According to r²SCAN, a Bi-for-Hf substitution (Bi_{Hf}) in HfN₂Zr in P3̄m1, trigonal (1 in 8) has an a of 3.187 angstrom, a c of 10.99 angstrom, a ⟨d_NN⟩ (dopant site, 6-fold coordination) of 2.455 angstrom and a relative change in mean atomic volume of 2.572 %.
At the PBEsol level, Ga3AlAs4 in P3m1 shows an a of 4.011 angstrom, a c of 13.20 angstrom, a D_calc of 4.836 g/cm^3, an average nearest-neighbor distance of 2.460 angstrom and a shortest interatomic distance d_min of 2.456 angstrom.